Simulation summary

[r2SCAN on HSE06 geometries] ferroelectric orthorhombic HfO2, Mg-for-Hf substitution complexed with a Sc-for-Hf substitution (Mg_Hf–Sc_Hf), charge 0, spin 1/2, about C1 symmetry, nucleus: O with 2 Hf at 2.05 to 2.07 Å and 1 Sc at 2.16 Å, 2.67 Å from the atom with the most spin (remark: a lower, rearranged state exists; the electron may be partly the host's own): oxygen-17 quadrupole coupling constant (QCC) = 0.83 MHz, atomic spin population (Voronoi partitioning) = 0.065 electrons